Crystal; Space group; Theory; per-atom electron population of the occupied Cu(3d) states; Occupied Cu 3d band center relative to the valence band maximum [eV]; per-atom electron population of the occupied Ni(3d) states; Occupied Ni 3d band center relative to the valence band maximum [eV]; per-atom electron population of the occupied Pt(5d) states; Occupied Pt 5d band center relative to the valence band maximum [eV]
CuNiPt2O6; Cmmm; r²SCAN+U; 9.2; -3.88; 8.4; -1.90; 7.6; -4.06